DFT results

DFT-PBE predicts that the (001) face of orthorhombic W2MoSi6 (tungsten molybdenum silicide) (C222) (19.8 Å thick film) (remark: doubtful: it includes the strain energy of another functional's geometry) has a surface energy σ of 1.97 J/m2.